Computed values

Calculations on iron substituting for indium near the interface of amorphous HfO2 on amorphous In2O3 (3.0 Å from interface 1 on the amorphous In2O3 side) with HSE06 (remark: one site in one model; one charge is only metastable; the glass itself may hold the carrier; includes a wider rearrangement of the stack; involves a charge at which the stack's own anions bond to each other) yield a transition level above valence band of amorphous In2O3 (+4/+3) of -0.40 eV.
With r2SCAN, we obtain for an O atom (bonded to 2 In and 1 Ga; 3.32 Å from the defect) at an O vacancy with one H 3.7 Å away (charge -1; as H on metal; the missing O was bonded to 1 In and 2 Ga; the metals nearest to the vacant site are In at 1.5 Å, In at 2.0 Å, In at 2.4 Å, In at 3.3 Å and Ga at 3.3 Å) in amorphous In-Ga oxide (In:Ga = 1:1) (remark: not checked against measurements; a learned potential made the glass; it may ionize in a larger cell; metals trap two of the electrons, and in HSE06 such forms are almost never as stable as charge +1; without the cell's charged background, about 0.2 eV higher per unit of positive charge; with the core hole its sign may differ) an initial-state O 1s binding-energy shift (relative to its element's mean in the defect-free film) of -0.16 eV and an initial-state O 1s binding-energy shift (relative to the same atom without the defect) of -0.12 eV.
Calculations on one triplet O2 molecule in amorphous phase of Sc2O3 (at one cell's bottleneck, in a ring of 4 Sc and 4 O atoms, centred 1.84 Å from the nearest atom of the undisturbed glass, closest contact O to O 2.08 Å) with r²SCAN on r²SCAN+rVV10 geometries (remark: not checked against measurements; a learned potential made the glass; bonds of the glass change; the search can miss sites where the gas takes an electron or reacts; for the intact gas, which may also react with the glass; the gas is partly an ion, which semilocal DFT favours; some of the gas's spin passes to the glass; a lower path may be missing) yield a barrier to permeation (highest point of the easiest path through the glass, relative to the free gas) of 4.49 eV and a barrier to diffusion (highest point of the easiest path through the glass, relative to the lowest site) of 2.78 eV.
Calculations on O vacancy near the amorphous La2O3/amorphous HfO2 interface (distance to interface 1 = 0.5 Å, in a-HfO2, neighbors 2 × Hf, 2 × La, EF − E_VBM(a-La2O3) = 0, μ from the O2 molecule) with HSE06 (remark: one site in one model; not checked against measurements) yield a formation energy (charge +1) of 2.62 eV, a formation energy (charge 0) of 6.25 eV, a formation energy (charge -1) of 10.54 eV and a formation energy (charge -2) of 14.94 eV.